Calculated properties

At the hybrid DFT (HSE06) level, Mg₂Pb₅S₅Se₂ [No. 8] shows a lattice constant a of 7.097 Å, a lattice constant b of 4.097 Å and a lattice parameter c of 23.93 Å.

At the hybrid DFT (HSE06) level, the (11-20) surface of BaLaAl2Ge2 [P-3m1] (4.3 Å film) shows a computed VBM–CBM gap of 0.0 eV.

According to EAM (force field), a Pd₂Au(001) slab [No. 15] (6.9 Å thick film) has a surface energy γ of 1.3 J/m^2.

At the r2SCAN+D3(BJ) level, a 2D sheet of NbSn₂PtS₈ [No. 10] (2-layer) shows a computed VBM–CBM gap of 0.0 eV.

According to MVS, Y substituting for V in V2GaC [P63/mmc] (25% Y) (remark: doubtful: the average over energy may be far from the value at the Fermi level itself, and can even change the other way) has a near-Fermi-level density of states (DOS, window half-width ≈ 0.4 eV) of 0.517 states/eV per atom.

At the DFT (r2SCAN) level, the (11-20) surface of V4N2PAs [P-6m2] (7.5 Å film) shows an electron work function of 4.7 eV.

According to DFT (r2SCAN), MgY2Se3 [I4/mmm] has an E_form of -1.8 eV/atom.

At the PBEsol+DMFT level, Fe_Mg in magnesium metasilicate perovskite (1-in-8 replacement) shows a maximum long-time d-shell magnetic moment in the paramagnetic phase of 3.864 μB and an instantaneous d-shell moment (maximum over sites) of 3.882 μB.

At the MS1 level, the (010) surface of V5Ir [Cmmm] (18.7 Å film) shows a near-Fermi-level density of states (DOS, window half-width ≈ 0.2 eV) of 0.902 states/eV per atom.

At the DFT (r2SCAN) level, Cu_Au (site 1 of 3) in La₂Au₄Ga₃Si [No. 21] (1-in-12 replacement) shows a ΔE_sub of 0.6 eV.

At the rVV10 level, a 2D sheet of lanthanum iodide [No. 63] (1L) shows an electron affinity χ of 4.0 eV.

At the TPSS level, Mg3PdAl3Ge2 [P-62m] (remark: doubtful: it includes the strain energy of another functional's geometry) shows an E_form of -0.4 eV/atom.

According to DFT (PBEsol), a Nb₃Ga₂C(001) slab [No. 213] (5.3 Å thick film) has a surface energy γ of 2.7 J/m^2.

At the DFT (r2SCAN) level, Ni_Al in chalcopyrite copper aluminum disulfide (1-in-8 replacement) shows a lattice constant a of 5.282 Å, a lattice parameter c of 10.45 Å, a mean dopant–neighbour distance over the 4 closest atoms of 2.237 Å and an atomic volume change ΔΩ/Ω0 of -0.500 %.

At the DFT (PBEsol) level, Ag₂HgSnSe₄ [No. 31] shows a computed ε(lowest unoccupied) − ε(highest occupied) of 0.000 eV.

At the r2SCAN+SOC level, Pt_Mg⁰ in MgPt₂In [No. 139] (32-atom cell, chemical potentials of the pure elements) shows an E_f of 1.0 eV.